First-principles data

1. Rh2AgRu (P3m1, #156): SevenNet-0 (machine-learned potential) formation enthalpy 0.23 eV atom⁻¹